We ran DD-PBE0 on HSE06 geometries on W on Hf's site in HfO2 [Pca21] (charge +1, spin 1/2, about C1 symmetry, nucleus: Hf with 7 O at 2.03 to 2.30 Å, 3.93 Å from the atom with the most spin) (remark: hardly checked against measurements for such a metal; the electron may be partly the host's own; the isotropic part lacks core polarization) and found that its isotropic hyperfine coupling constant of ¹⁷⁷Hf is 5.80 MHz and its axial part (A∥ − A_iso)/2 of the ¹⁷⁷Hf hyperfine tensor is 0.58 MHz.